When the vacancy–zinc complex (V$_\text{As}$–Zn$_\text{Ga}$) in gallium arsenide (charge -1, spin 1/2, about Cs symmetry, nucleus: As with 4 Ga at 2.44 to 2.49 Å, 2.49 Å from the atom with the most spin, mean of 2 alike) is calculated with PBEsol on HSE06 geometries (remark: this charge is never the stable one), the ⁷⁵As nuclear quadrupole coupling constant is 27.7 MHz and the net spin within the atom's Voronoi cell is 0.055 electrons. When the sulfur–carbon complex (S$_\text{N}$–C$_\text{B}$) in boron nitride (F$\bar{4}$3m) (charge +1, spin 1/2, about C3v symmetry, nucleus: N with 4 B at 1.54 to 1.56 Å, 3.68 Å from the atom with the most spin, mean of 3 alike) is calculated with PBEsol on HSE06 geometries, the ¹⁴N isotropic hyperfine coupling constant is 7.30 MHz, the ¹⁴N anisotropic hyperfine constant b (A∥ = a + 2b) is 0.22 MHz, the C$_{Q}$(¹⁴N) is -0.13 MHz and the net spin within the atom's Voronoi cell is 0.005 electrons. We ran HSE06 ΔSCF on r²SCAN geometries on beryllium at the silicon position (Be$_\text{Si}$) in 4H-silicon carbide (4H polytype, charge -2, on the Si site with 4 C at 1.89 to 1.90 Å, atom: C with 3 Si at 1.83 to 1.84 Å and 1 Be at 1.90 Å, 1.9 Å from the defect) (remark: such values missed their lab check) and found that its ΔE$_{B}$(C 1s) relative to the same site in the perfect lattice is -1.76 eV and its C 1s binding energy minus its site-averaged value in the defect-free lattice is -1.74 eV. When the 9 non-hydroxyl O atoms (those within 4 Å of the defect) at interstitial H (charge -1; as a hydroxyl; nearest metals Zn at 2.5 Å, In at 2.7 Å, In at 2.8 Å, In at 3.0 Å and Zn at 3.1 Å) in a-InGaZnO (In:Ga:Zn = 2:1:2) is calculated with r2SCAN (remark: not checked against measurements; a learned potential made the glass; metals trap two of the electrons, and in HSE06 such forms are almost never as stable as charge +1; includes a lasting rearrangement of the glass; without the cell's charged background, about 0.2 eV higher per unit of positive charge), the average initial-state O 1s BE shift vs. the same atoms in the defect-free cell is -0.16 eV. When a Zn atom (bonded to 4 O; 3.64 Å from the defect) at an O vacancy (charge +2; the missing O was bonded to 2 In and 2 Zn; nearest metals Zn at 2.3 Å, Zn at 2.4 Å, In at 2.5 Å, In at 2.6 Å and Zn at 2.9 Å) in a-InZnO (In:Zn = 1:3) is calculated with r2SCAN (remark: such values missed their lab check; a learned potential made the glass), the ⁶⁷Zn C_Q is 11.7 MHz and the η$_{Q}$ is 0.70. When the aqueous cleavage of the Si-H bond of Si(OH)-H on an edge of a ten-atom cage cut from silicon and capped with H, as on a (100) face (a cluster model of silicon) by water (helped by NH3) (3 extra explicit H2O, [etchant] = 1 M, associative pathway) is calculated with r²SCAN-D4/SMD//B3LYP-D4 (remark: this method missed its lab check; no saddle was found, so a constrained structure stands in for it), the free energy of the second transition state (Si–H bond breaking) relative to the isolated reactants at 25 °C is 68.7 kJ/mol. When Ga on Al's site next to a vacancy of Al in wurtzite AlN (P63mc) (net spin 2 μB at charge +1 and 3 μB at charge 0) is calculated with r2SCAN (remark: may be a broken-symmetry spin state; such values missed their lab check), the emission FWHM at 0 K for electron capture in charge state +1 is 0.43 eV. When the reaction O-Ti(OiPr)3* + H2O → O-Ti(OH)(OiPr)2* + iPrOH (co-reactant's ligand exchange; following O-H* + Ti(OiPr)4 → O-Ti(OiPr)3* + iPrOH; the grafted Ti is bonded to two O and one OH of the surface) on amorphous Ta$_{2}$O$_{5}$ surface with an OH density of 4.7 nm⁻² (1.27 nm² slab cell) is calculated with transition-state theory on HSE06-D3(BJ)//r²SCAN+rVV10 (remark: r2SCAN+rVV10 missed its lab check on barriers; one patch of a glass that a learned potential made; the barrier may be largely the molecule's release from another site; the products lie above the transition state), the lg(r/s⁻¹) per free surface site, gas → TS, 1 Torr, 100 °C is -1.5, the lg(r/s⁻¹) per free surface site, gas → TS, 1 Torr, 200 °C is -0.8, the lg(r/s⁻¹) per free surface site, gas → TS, 1 Torr, 300 °C is -0.3, the lg(r/s⁻¹) per free surface site, gas → TS, 1 Torr, 400 °C is 0.1, the log k (base 10, s⁻¹) referenced to the adsorbed state, T = 100 °C is 1.6 and the log k (base 10, s⁻¹) referenced to the adsorbed state, T = 200 °C is 3.9.